formula	system	theory	remark	result
amorphous silicon-nitrogen-oxygen (36.4 at.% Si, 18.2 at.% N and 45.5 at.% O)	C interstitial, mean over sites	DFT-HSE06	this method missed its lab check in oxides; a learned potential made the glass; HSE06 spreads holes too much in silica; often inside a band	vertical trap level above the valence band edge for q = +1 → +2 -0.36 eV; +1 → +2 charge transition level below the conduction band bottom, atoms fixed in the relaxed structure of charge state +1 5.94 eV; vertical trap level above the valence band edge for q = -1 → -2 6.19 eV; -1 → -2 charge transition level below the conduction band bottom, atoms fixed in the relaxed structure of charge state -1 -0.65 eV
amorphous hafnium silicon oxynitride (Hf$_{0.52}$Si$_{0.48}$O$_{0.8}$N$_{0.8}$)	-	r2SCAN+rVV10	a learned potential made the glass	harmonic specific heat at 100 K 0.125 kJ/(kg K); harmonic specific heat at 150 K 0.191 kJ/(kg K); harmonic specific heat at 200 K 0.247 kJ/(kg K); harmonic specific heat at 250 K 0.292 kJ/(kg K); harmonic specific heat at room temperature 0.329 kJ/(kg K); harmonic specific heat at 400 K 0.382 kJ/(kg K)